Simulation summary

We ran r2SCAN+U on rutile CrO2 (metal: Li, role: cathode) and found that its average potential for lithium uptake down to 1.5 V is 3.41 V, its Li storage capacity down to 1.5 V is 319 mAh/g and its volume change on Li uptake down to 1.5 V is 23 %. When tetragonal zircon BiO4V (metal: Li, role: cathode) is calculated with r2SCAN+U, the average potential for lithium uptake down to 1.5 V is 2.58 V, the Li storage capacity down to 1.5 V is 248 mAh/g and the volume change on Li uptake down to 1.5 V is 40 %. When Cu8(AsPO7)(P2O7)3 [P1] is calculated with r2SCAN meta-GGA, the average potential for lithium uptake down to 1.5 V is 3.29 V, the Li storage capacity down to 1.5 V is 451 mAh/g, the volume change on Li uptake down to 1.5 V is 31 % and the capacity fraction attributable to Cu if fully reduced is 76 %. We ran r2SCAN meta-GGA on alpha-BiB3O6 [C2] and found that its average potential for lithium uptake down to 1.5 V is 2.56 V, its Li storage capacity down to 1.5 V is 238 mAh/g and its volume change on Li uptake down to 1.5 V is 7 %. When F6FeRa [C2/m] is calculated with r2SCAN+U, the average potential for lithium uptake down to 1.5 V is 3.53 V, the Li storage capacity down to 1.5 V is 271 mAh/g and the volume change on Li uptake down to 1.5 V is 7 %.